{"compound": "HfZrO4", "space_group": "Pc", "system": "C on O's site next to Y on Hf's site, polar orthorhombic phase, Hf and Zr in alternate (001) planes, charge 0, spin 1/2, on the O site with 2 Hf and 2 Zr at a mean 2.19 Å, about C1 symmetry, nucleus: Y with 7 O at 2.16 to 3.02 Å and 1 C at 2.61 Å, part of the defect, 2.61 Å from the atom with the most spin", "method": "hybrid DFT (HSE06)", "remark": "this charge is never the stable one; the isotropic part lacks core polarization", "⁸⁹Y HFC principal value (smallest in magnitude) [MHz]": -7.74, "intermediate-magnitude principal value of the ⁸⁹Y hyperfine tensor [MHz]": -7.94, "⁸⁹Y HFC principal value (largest in magnitude) [MHz]": -16.3}
{"compound": "cubic Y2O3", "space_group": "Ia-3, No. 206", "system": "oxygen–yttrium divacancy (v(O)–v(Y)), charge 0, spin 1/2, on the Y site with 6 O at a mean 2.28 Å, about C1 symmetry, nucleus: Y with 6 O at 2.19 to 2.32 Å, 2.28 Å from the atom with the most spin", "method": "hybrid DFT (HSE06)", "remark": "this charge is never the stable one; the isotropic part lacks core polarization", "⁸⁹Y HFC principal value (smallest in magnitude) [MHz]": 7.32, "intermediate-magnitude principal value of the ⁸⁹Y hyperfine tensor [MHz]": 7.47, "⁸⁹Y HFC principal value (largest in magnitude) [MHz]": 7.96}